Computed values

low quartz (SiO2), (V_O + Hf_Si) complex, charge +1, spin 1/2, about C1 symmetry, nucleus: O with 1 Si at 1.63 Å and 1 Hf at 1.88 Å, 4.57 Å from the atom with the most spin by DFT-HSE06 (remark: this charge is never the stable one) → Fermi contact hyperfine coupling a_iso of ¹⁷O -3.74 MHz, A_dip(¹⁷O) (A∥ = A_iso + 2A_dip) -2.53 MHz, eQV_zz/h at the ¹⁷O nucleus -2.90 MHz, ηQ 0.37, Voronoi spin population of the atom 0.015 electrons, integrated s spin density inside the atomic PAW sphere 0.001 electrons
monoclinic HfO2 [P21/c], interstitial O next to interstitial O, charge +1, spin 1/2, about C1 symmetry, nucleus: O with 1 O at 1.46 Å and 3 Hf at 2.17 to 2.29 Å, part of the defect, 4.71 Å from the atom with the most spin by DFT-HSE06 → Fermi contact hyperfine coupling a_iso of ¹⁷O 0.08 MHz, A_dip(¹⁷O) (A∥ = A_iso + 2A_dip) -0.07 MHz, eQV_zz/h at the ¹⁷O nucleus -17.8 MHz, ηQ 0.17, Voronoi spin population of the atom 0.000 electrons
sinoite (Si2N2O), O_N, charge 0, spin 1/2, about C1 symmetry, nucleus: O with 2 Si at 1.62 Å, 3.48 Å from the atom with the most spin by DD-PBE0 on HSE06 geometries (remark: this charge is never the stable one) → Fermi contact hyperfine coupling a_iso of ¹⁷O -7.29 MHz, A_dip(¹⁷O) (A∥ = A_iso + 2A_dip) -1.47 MHz, eQV_zz/h at the ¹⁷O nucleus -5.49 MHz, Voronoi spin population of the atom 0.036 electrons
alpha-Al2O3 [R-3c, rhombohedral], Zr_Al, charge -1, spin 1, about C3 symmetry, nucleus: O with 3 Al at 1.81 to 1.97 Å and 1 Zr at 2.23 Å, 2.23 Å from the atom with the most spin, mean of 3 alike by PBEsol on HSE06 geometries → Fermi contact hyperfine coupling a_iso of ¹⁷O -2.40 MHz, A_dip(¹⁷O) (A∥ = A_iso + 2A_dip) -1.04 MHz, eQV_zz/h at the ¹⁷O nucleus 2.63 MHz, Voronoi spin population of the atom 0.049 electrons